DFT results

diamond cubic Si in Fd-3m, Au on Si's site next to interstitial Si, charge -1, C3v symmetry / RPBE at r2SCAN's lattice / defect bond length d_Si-Au from a single-k-point calculation in the 64-site supercell: 2.373 Å
NH3 on the mixed aluminum/nickel-terminated NiAl (110) surface / RPBE//rev-vdW-DF2 (remark: the same calculation in rev-vdW-DF2 missed its lab check on binding energies) / free energy of adsorption with harmonic vibrational contributions at 200 °C and 10 Pa: 0.62 eV / free energy of adsorption with harmonic vibrational contributions at 300 °C and 10 Pa: 0.83 eV / free energy of adsorption with harmonic vibrational contributions at 400 °C and 10 Pa: 1.04 eV
reaction ZrHF(g) + e⁻ → ZrH⁺(g) + F⁻(g) + e⁻ / r2SCAN-D4//ωB97X-D3(BJ) (remark: not checked against measurements) / thermochemical onset at 0 K: 10.20 eV
monoclinic hafnia, Te dopant on an O site, on O bonded to 3 Hf at 2.08 Å on average, magnetization 0 μB per cell at charge +2 and 1 μB per cell at charge +1 / r2SCAN + one-dimensional multiphonon theory with HSE06 coupling (remark: it has rearranged away from the named sites; one charge is never the lowest (negative U); from an extrapolated curve; other routes probably dominate; depends on where the coupling is taken; such values missed their lab check badly, and real capture can be far faster) / direct MPE electron capture cross section at room temperature (initial charge +2): 7.9e-19 cm²
polar Pca2₁ HfO2 containing Y on 6.25% of cation sites together with compensating O-site vacancies on 1.56% of O sites, film orientation (111), biaxial strain 0%, alloy model: one Hf30Y2O63 SQS, domain state: single, tensor axes: 1 = long axis, 3 = P direction from the fluorite reference / DFT (PBEsol) (remark: not checked against measurements) / stiffness matrix element C11: 371 GPa / stiffness matrix element C22: 381 GPa / stiffness matrix element C33: 378 GPa / stiffness matrix element C23: 128 GPa / stiffness matrix element C13: 117 GPa / stiffness matrix element C12: 149 GPa
the second transition state in the aqueous cleavage of the Ge-Si bond of GeH(OH)2-SiH3 (a cluster model of SiGe) by HF, 3 further explicit waters, etchant at 1 mol/L, associative path; at this point: Ge-Si breaks / B3LYP-D4/C-PCM / d(Ge–Si) for the bond to the leaving group: 3.499 Å / imaginary frequency (absolute value): 68 cm^-1
reaction SiH(NCO)(g) + e⁻ → Si(NCO)⁺(g) + H(g) + 2e⁻ / PBE0-D3(BJ)//ωB97X-D3(BJ) (remark: not checked against measurements) / thermochemical onset at 0 K: 9.99 eV
normal spinel magnesium aluminum oxide, Mo dopant on an Al site / G0W0 from r2SCAN + r2SCAN relaxation energies (remark: less sure for a partly filled d or f shell; an unsure finite-size correction; the host's gap may be too narrow; not converged with the cell's size; not checked against measurements) / (3+/2+) level relative to the valence band maximum: 1.74 eV